With r²SCAN ΔSCF, we obtain for an O atom (of a hydroxyl; neighbours Ga at 1.90 Å (which has 4 O), Ga at 1.93 Å (5 O); H at 0.997 Å; 1.0 Å from the defect) at an O vacancy holding two H (charge +2; as one H on metal and a hydroxyl; the missing O was bonded to 1 In and 3 Ga; nearest metals Ga at 1.9 Å, Ga at 2.2 Å, Ga at 2.3 Å, In at 2.5 Å and Ga at 3.6 Å) in amorphous In-Ga-O with In:Ga = 1:5 (remark: a learned potential made the glass; without the cell's charged background, about 0.2 eV higher per unit of positive charge) a core-level O 1s binding-energy shift (relative to its element's mean in the defect-free film) of 1.92 eV.